Simulation summary

| Formula | Space group | Case | Functional | Remark | Result |
|---|---|---|---|---|---|
| IrRuMnNb | F-43m | - | DFT-PBEsol | without LO-TO splitting | highest zone-center phonon 229 cm-1 |
| La2H2Te2SeS | Pm | - | RPA@r2SCAN | doubtful: it includes the strain energy of another functional's geometry | energy of mixing from LaHTeSe and LaHTeS in the Pm structure 13.33 meV/atom |
| MgC2 | P6/mmm | cell parameters taken from MgB2 | DFT-r2SCAN | - | mean distance to the nearest neighbour 2.011 Å; mean distance from the C site to its 3 nearest neighbours 1.769 Å |
| MoNiO3 | R-3 | biaxially strained by -2% in the (0001) plane | PBEsol+DMFT | - | largest lasting moment of a d shell in the paramagnet 1.684 μB; largest instantaneous moment of a d shell 1.818 μB |